DFT results

We ran r2SCAN meta-GGA on Dion–Jacobson CsBiNb2O7 and found that its lowest formation energy of an A<sub>B</sub> + B<sub>A</sub> antisite defect pair is 3.29 eV.
When intermetallic LaMg<sub>5</sub>Pd<sub>2</sub> in #71 is calculated with r2SCAN meta-GGA, the lowest formation energy of an A<sub>B</sub> + B<sub>A</sub> antisite defect pair is 1.25 eV.
We ran r2SCAN meta-GGA on lanthanum gold silicide (La<sub>3</sub>AuSi<sub>3</sub>) in #12 (elements: metals) and found that its lowest formation energy of an A<sub>B</sub> + B<sub>A</sub> antisite defect pair is 0.54 eV.
When wurtz-kesterite Ag<sub>2</sub>ZnSiS<sub>4</sub> is calculated with HSE06 hybrid DFT, the lowest formation energy of an A<sub>B</sub> + B<sub>A</sub> antisite defect pair is 0.51 eV.
When LaCoAsH in #129 is calculated with r2SCAN meta-GGA (remark: another defect is cheaper), the lowest formation energy of an A<sub>B</sub> + B<sub>A</sub> antisite defect pair is 3.78 eV.
We ran r2SCAN meta-GGA on intermetallic MnAuSn in #216 (elements: metals) and found that its lowest formation energy of an A<sub>B</sub> + B<sub>A</sub> antisite defect pair is 1.61 eV.
We ran r2SCAN meta-GGA on mercury beryllium telluride (Hg<sub>3</sub>BeTe<sub>4</sub>) in #121 (elements: metals) and found that its lowest formation energy of an A<sub>B</sub> + B<sub>A</sub> antisite defect pair is 0.25 eV.
When gadolinium copper silicide (GdCuSi<sub>2</sub>) in #63 is calculated with r2SCAN meta-GGA, the lowest formation energy of an A<sub>B</sub> + B<sub>A</sub> antisite defect pair is 0.90 eV.
We ran r²SCAN+rVV10 on copper hafnium telluride (Cu<sub>4</sub>HfTe<sub>4</sub>) in #160 (elements: metals) and found that its lowest formation energy of an A<sub>B</sub> + B<sub>A</sub> antisite defect pair is 1.02 eV.
When kesterite Ag<sub>2</sub>ZnSnTe<sub>4</sub> is calculated with r²SCAN+rVV10, the lowest formation energy of an A<sub>B</sub> + B<sub>A</sub> antisite defect pair is 0.34 eV.
We ran r2SCAN meta-GGA on intermetallic Nd<sub>2</sub>Fe<sub>4</sub>Rh<sub>13</sub> in #160 and found that its lowest formation energy of an A<sub>B</sub> + B<sub>A</sub> antisite defect pair is 0.14 eV.
When CsCl-type ThBi is calculated with r2SCAN meta-GGA, the lowest formation energy of an A<sub>B</sub> + B<sub>A</sub> antisite defect pair is 2.38 eV.
When cadmium ruthenium telluride (CdRuTe<sub>4</sub>) in #10 (elements: metals) is calculated with r2SCAN meta-GGA, the lowest formation energy of an A<sub>B</sub> + B<sub>A</sub> antisite defect pair is 0.76 eV.
We ran r²SCAN+rVV10 on SnIrSe in P21/c and found that its lowest formation energy of an A<sub>B</sub> + B<sub>A</sub> antisite defect pair is 4.74 eV.
When W2Mn3Si in P63/mmc is calculated with r2SCAN meta-GGA, the lowest formation energy of an A<sub>B</sub> + B<sub>A</sub> antisite defect pair is 0.56 eV.
We ran r2SCAN meta-GGA on intermetallic ScV<sub>2</sub>Al<sub>4</sub> in #139 and found that its lowest formation energy of an A<sub>B</sub> + B<sub>A</sub> antisite defect pair is 1.77 eV.